r2SCAN predicts that Hf4NbC4N [C2/m] has a formation enthalpy of -1.21 eV/atom.
r2SCAN predicts that TiBBi [Cmmm] has a formation enthalpy of -0.50 eV/atom.
r2SCAN predicts that the (0001) surface of C14 MoBe2 [P63/mmc] has a γ_surf of 2.97 J/m^2.
r2SCAN gives Fe9Zn [P4/mmm] a volume per atom of 11.9 Å3/atom.
r2SCAN+rVV10 gives Cs2MgS3 [P21/c] a formation enthalpy of -1.31 eV/atom.
HSE06+D3 gives boron monoselenide (BSe) [C2/m] a volume per atom of 15.8 Å3/atom.
r2SCAN gives a dilute As solute in FeNiSi2 [P21] an arsenic heat of solution of 1.08 eV, a ΔH_sol(As) at saturation of 1.21 eV, a lattice volume change per dissolved arsenic atom of 2.9 Å^3 and a change in heat of solution ΔH_sol on going from the elemental reference to saturation of 0.13 eV.
r2SCAN predicts that NaTi2N3 [Cmc21] has a G-modulus of 49 GPa and an elastic modulus (E) of 128 GPa.